Simulation summary

Q: What does MACE-MPA-0 (machine-learned potential) give for CoSn2 (#140) (-0.75% uniaxial deformation along [001])?
A: The E_strain is 0.470 meV atom⁻¹ and the tension-positive uniaxial stress is -1.090 GPa.

Task: estimate the PET-OMat-S (machine-learned potential) result for Ta2IrNi8 (#12) (biaxial ε∥ = -0.75%, (001) plane).
Answer: E_strain 1.608 meV atom⁻¹ and direction-averaged in-plane stress σip (positive for tension) -2.781 GPa

Q: What does r²SCAN give for Mg2Hg4SSe5 (#156) (biaxial ε∥ = -2%, (0001) plane)?
A: The E_strain is 5.934 meV atom⁻¹ and the direction-averaged in-plane stress σip (positive for tension) is -1.681 GPa.

Task: estimate the optPBE-vdW result for AgCuHgGeTe4 (#82) (under uniaxial strain of +1.6% in the [110] direction, other dimensions fixed).
Answer: E_strain 1.446 meV atom⁻¹ and tension-positive uniaxial stress 0.969 GPa